Simulation summary

formula, symmetry, theory, remark, result, measured
O8 Sc1 Se2 V1, P2₁/c, "strained cells' levels (r²SCAN, without spin-orbit coupling)", -, conduction-band deformation potential 0.8 eV, -
Ba1 Bi2 Nb2 O9, Cmc2₁, HSEsol, -, ΔE_f -2.4 eV atom⁻¹, -
double perovskite Nd₂NiMnO₆, -, "r²SCAN+U, Reuss's bound at 300 K", -, Reuss-averaged bulk modulus at room temperature from r2SCAN with a Hubbard U correction 167.7 GPa, -
Pd7 Zr1, P4/mmm, r2SCAN, -, current spin polarisation (positive for majority spin) 0.00 %; lowest Drude plasma frequency in any crystal direction 3.32 eV; maximum plasma frequency over all directions 4.27 eV; resistivity × mean free path (ρλ) 12.5 10⁻¹⁶ Ω m²; resistivity–mean free path product along the most favorable axis 11.4 10⁻¹⁶ Ω m²; ρ_0λ along the worst transport axis 15.1 10⁻¹⁶ Ω m², -
β-Sr₂SiO₄, P2₁/c, r2SCAN, -, density ρ 4.54 g/cm3; formation energy ΔE_cp relative to the most competing phases -59 meV/atom; energy of cohesion 6.10 eV atom⁻¹, Sr2SiO4 (phase not stated): density = 4.5 g/cm³
Cu1 In1 Mg2 Se4, I4̄2m, r²SCAN+rVV10, -, density ρ 4.49 g/cm3; formation energy ΔE_cp relative to the most competing phases 31 meV/atom; energy of cohesion 3.63 eV atom⁻¹, -
Bi2 In2 Se5, P3̄m1, r²SCAN+rVV10, -, ΔE_f -0.5 eV atom⁻¹, -
Ba1 O4 Tm2, Cmcm, DD-r²SCANH, 4f levels left out, calculated energy gap 5.5 eV, -
Ta₃AlC₂ MAX phase, -, r2SCAN, -, "ω_p,mid/ω_p,max (principal values) 1; solar absorptance of a flat surface 44 %; light transmittance τ_v of a layer of thickness 10 nm under daylight illumination 12 %; quasi-static Q_LSPR (−ε_1/ε_2) at 633 nm 0.00; 633 nm reflectivity 57 %; ΔR between polarizations at 633 nm 8 points", -
SrTh2Te5, I4/mcm, "r²SCAN+rVV10, from the elastic constants", -, longitudinal elastic wave velocity of the polycrystalline aggregate 3.14 km/s; v_t (polycrystal) 1.73 km/s; Debye temperature θ_D calculated from elastic constants 177 K, -
As2 Sb4 Se3, P3̄m1, r²SCAN+rVV10, -, magnetic moment 0.0 μB/atom, -
zircon-type HoCrO₄, -, HSE06 with independent particles, -, independent-particle optical dielectric constant from the HSE06 band structure 4.39; α at 193 nm based on the HSE06 electronic structure 44.42 per μm, -
Ca4 H14 Mg3, P6̄2m, DD-r²SCANH, -, DD-r2SCANH minimum direct gap minus fundamental gap 0.13 eV, -
In1 Rb1 Te2, I4/mcm, r²SCAN+rVV10, -, "κ_L along the highest-κ direction at room temperature (r2SCAN, BTE) 2.37 W/m·K", -
B2 Ce1 Ni1 O6, R3̄, HSE06, -, "Λ_50 at room temperature (phonon BTE, HSE06) 30.3 nm; fractional four-phonon scattering rate Γ_4/Γ_tot of heat-carrying phonons at room temperature from the HSE06 Boltzmann transport equation (BTE) 4.4 %", -
Ga1 In1 Te4 Zn1, I4̄, r2SCAN, -, r2SCAN-calculated ε_inf 9.03, -
Ca3 Mo1 O6(1 0 1̄) surface, P2₁/c, r2SCAN, -, surface energy per unit area 1.0 J m-2, -
La5 S2 Te5, C2/m, r²SCAN+rVV10, -, density ρ 5.82 g/cm3; formation energy ΔE_cp relative to the most competing phases 41 meV/atom; energy of cohesion 5.35 eV atom⁻¹; total density of states (TDOS) at E_F 0.18 per eV per atom, -
Hf3 Mg1 N4, Pm3̄m, r2SCAN, -, density ρ 11.36 g/cm3; formation energy ΔE_cp relative to the most competing phases -18 meV/atom; energy of cohesion 6.87 eV atom⁻¹; total density of states (TDOS) at E_F 0.14 per eV per atom, -
Cs2SiH6, Fm-3m, "a calculation of effective masses (r²SCAN on HSE06's structure, without spin-orbit coupling)", -, electron DOS mass 0.44 m_e; DOS effective mass m_d* for holes 5.07 m_e; average hole effective mass 2.86 m_e; minimum interband spacing to the next-higher band over near-edge electron states 3.39 eV; m*_e along the lightest axis 0.45 m_e; electron effective mass in the heaviest direction 0.45 m_e, -
Fe4 Ni5, I4/mmm, r2SCAN, -, cell volume per atom 11 Å³ per atom, -
D03 Fe₃Ga, -, r2SCAN, -, max. atomic moment 2.71 μ_B; saturation magnetisation μ_0M_s 1.84 T; abs(P(E_F)) 72 %; energy advantage of parallel spin alignment over the best alternative arrangement 113 meV per magnetic atom, "ordered moment = 2.18 μB (for Fe, 298 K, site D)"
SrRh6As4, P-6m2, r2SCAN, -, density ρ 9.58 g/cm3; formation energy ΔE_cp relative to the most competing phases 15 meV/atom; energy of cohesion 4.85 eV atom⁻¹; total density of states (TDOS) at E_F 0.48 per eV per atom, -
K3Ta(O2)4, I-42m, "a calculation of effective masses (r²SCAN on HSE06's structure, without spin-orbit coupling)", -, electron DOS mass 2.99 m_e; DOS effective mass m_d* for holes 8.65 m_e; average hole effective mass 5.79 m_e; minimum interband spacing to the next-higher band over near-edge electron states 0.00 eV; m*_e along the lightest axis 1.13 m_e; electron effective mass in the heaviest direction 2.32 m_e, -